At the DFT-PBEsol level, Ta3Nb2Ge [Cmmm] shows a N(E) within ~0.4 eV of E_F of 0.775 states/eV per atom and a formation energy referenced to the Cmmm phases of Nb5Ge and Ta5Ge of 1.181 meV atom⁻¹.

At the DFT-HSE06 level, a Pt-on-Ni substitution (Pt(Ni)) in BaNiSnGe2 [I4mm] (site fraction 1/5) shows a N(E) within ~0.4 eV of E_F of 0.317 states/eV per atom.

At the HISS level, a neutral Cu-site vacancy (V(Cu)) in CaCu4Si3 [P4/mmm] (32-atom supercell) shows a N(E) within ~0.4 eV of E_F of 0.290 states/eV per atom.

At the rVV10 level, neutral interstitial Rh (Rh(i)) in Sc2Rh5P2 [P4/mmm] (36-atom supercell) shows a N(E) within ~0.4 eV of E_F of 0.464 states/eV per atom.

At the DFT-r2SCAN level, a Sb-on-Nb substitution (Sb(Nb)) in Ta2NbMoSe8 [P-6m2] (site fraction 1/4) (remark: doubtful: the cells may differ in a second way, such as a distortion that only some of them made, so their differences needn't come from the stated change) shows a N(E) within ~0.4 eV of E_F of 0.432 states/eV per atom.

According to r²SCAN+SOC, a N-on-C substitution (N(C)) (site 2 of 8) in WSi7C8 [Pm] (site fraction 1/16) has a N(E) within ~0.4 eV of E_F of 0.150 states/eV per atom.

According to DFT-HSE06, a Ti-on-Zr substitution (Ti(Zr)) (site 2 of 2) in LaZr4Se8 [R-3m] (site fraction 1/16) has a N(E) within ~0.4 eV of E_F of 0.339 states/eV per atom.

At the r²SCAN+SOC level, AuCu2Zn [Pmm2] shows a N(E) within ~0.4 eV of E_F of 0.281 states/eV per atom.

According to DFT-r2SCAN, a neutral Sc-site vacancy (V(Sc)) (next to 6 Cu, 2 Mg and 6 Sc) in MgSc6Cu5 [Cmmm] (36-atom supercell) has a N(E) within ~0.4 eV of E_F of 0.737 states/eV per atom.

According to GFN1-xTB (tight binding), a N-on-C substitution (N(C)) (site 1 of 4) in ordered Si3.5Ge1.5C2 [P1] (site fraction 1/8) has a N(E) within ~0.4 eV of E_F of 0.158 states/eV per atom.

According to SOGGA, Ni6In2N [Fm-3m] has a N(E) within ~0.4 eV of E_F of 0.618 states/eV per atom.

At the DFT (LDA) level, Ba2Mg6Ge3 [P-62m] shows a N(E) within ~0.4 eV of E_F of 0.390 states/eV per atom.